[transition-state theory on r²SCAN+rVV10] one adsorbed Ir atom at a B-type step (triangular microfacet) of Ir(111) with an alternating Ir–In step edge (remark: this method missed its lab check on barriers; the adatom is metastable, as it's lower once it enters or rearranges the surface; the added element's arrangement is assumed): hopping rate per path along the step edge, at its foot, at 25 °C = 0.011 s⁻¹, hopping rate per path along the step edge, at its foot, at 100 °C = 8.4 s⁻¹, hopping rate per path along the step edge, at its foot, at 250 °C = 16000 s⁻¹, hopping rate per path along the step edge, at its foot, at 400 °C = 1e+06 s⁻¹
[transition-state theory on PBEsol] single Rh adatom at an A-type step on Rh(111) with Ag in every other edge site (remark: the same calculation in r2SCAN+rVV10 missed its lab check on barriers; the adatom is metastable, as it's lower once it enters or rearranges the surface; the added element's arrangement is assumed): hopping rate per path along the step edge, at its foot, at 25 °C = 0.12 s⁻¹, hopping rate per path along the step edge, at its foot, at 100 °C = 63 s⁻¹, hopping rate per path along the step edge, at its foot, at 250 °C = 77000 s⁻¹, hopping rate per path along the step edge, at its foot, at 400 °C = 4e+06 s⁻¹
[transition-state theory on r²SCAN+rVV10] one adsorbed iridium atom at a step with a triangular microfacet (B type) on the (111) surface of copper (remark: this method missed its lab check on barriers; the adatom is metastable, as it's lower once it enters or rearranges the surface): hopping rate per path along the step edge, at its foot, at 25 °C = 1700 s⁻¹, hopping rate per path along the step edge, at its foot, at 100 °C = 110000 s⁻¹, hopping rate per path along the step edge, at its foot, at 250 °C = 1.3e+07 s⁻¹, hopping rate per path along the step edge, at its foot, at 400 °C = 1.9e+08 s⁻¹